Computed values

Q: What does DFT (r2SCAN) give for an O atom (bonded to 1 In and 3 Zn; 3.16 Å from the defect) at an O vacancy (charge 0; the missing O was bonded to 1 In and 2 Zn; nearest metals Zn at 1.6 Å, Zn at 1.7 Å, In at 1.9 Å, Zn at 3.0 Å and Zn at 3.0 Å) in amorphous multicomponent oxide with In, Ga and Zn cations in a mole ratio of 1:3:6 (remark: such values missed their lab check; a learned potential made the glass)?
A: The quadrupole coupling C_Q of ¹⁷O is 1.46 MHz and the field-gradient asymmetry η is 0.80.

Q: What does ωB97M-V/SMD//B3LYP-D4 give for the reaction in water of the HF₂⁻ anion with the silicon nitride model compound Si(OH)₃-N(SiH₃)₂ to break the Si–N bond (microsolvated by 3 extra waters, 1 mol/L etchant, associative route) (remark: this method missed its lab check)?
A: The electronic energy of the product complex relative to the separated reactants is -97.9 kJ/mol.